{"compound": "YPSe3S", "space_group": "P-1", "system": "(011) surface, ending in Se over S, from the bulk band edges", "method": "r2SCAN+rVV10", "ionization potential (IP) [eV]": 6.1}
{"compound": "In6Se7", "space_group": "#11", "system": "substitutional I on the Se site, Wyckoff 2e, x = 0.16, y = 0.25, z = 0.49", "method": "r2SCAN+rVV10 with HSE06 band edges", "remark": "further charges may be stable", "charge-state transition level (+/0) referenced to the VBM [eV]": 0.30, "donor ionization energy (+/0) [eV]": 0.00}
{"compound": "Ti2Ir2BiAs", "space_group": "#6", "system": "Ir vacancy, Wyck. 1a, frac. coords. 0.74 0 0.01, most defect-favoring growth limit", "method": "r2SCAN with HSE06 band edges", "defect formation energy at mid-gap [eV]": 0.98}
{"compound": "(Fe0.75In0.25)2O3", "space_group": "#167", "system": "chemically disordered alloy", "method": "hybrid DFT (HSE06)", "calculated Eg [eV]": 3.4}
{"compound": "SrGaAlS4", "space_group": "#125", "system": "S vacancy", "method": "DD-RSH-CAM", "remark": "further charges may be stable", "charge-state transition level (2+/0) referenced to the VBM [eV]": 2.15, "charge-state transition level (2+/0) under the CBM [eV]": 2.51}
{"compound": "zinc-blende InAs", "space_group": "F-43m", "system": "Ge on As's site", "method": "r2SCAN+rVV10 with HSE06 band edges", "number of unpaired electrons (q = 0)": 1, "number of unpaired electrons (q = -1)": 0.00}
{"compound": "Na2HfSi2O7", "space_group": "#2", "system": "Hf on the Na site, site multiplicity 2, Wyckoff letter i, coordinates 0.26, 0.15, 0.51", "method": "r2SCAN with HSE06 band edges", "remark": "further charges may be stable", "charge-state transition level (0/2-) referenced to the VBM [eV]": 5.90, "charge-state transition level (0/2-) under the CBM [eV]": 0.58}
{"compound": "AlN", "space_group": "F-43m", "system": "Si on N's site", "method": "r2SCAN with HSE06 band edges", "remark": "further charges may be stable", "number of unpaired electrons (q = +3)": 0.00, "number of unpaired electrons (q = +2)": 3, "number of unpaired electrons (q = +1)": 2, "number of unpaired electrons (q = 0)": 1, "number of unpaired electrons (q = -1)": 0.00}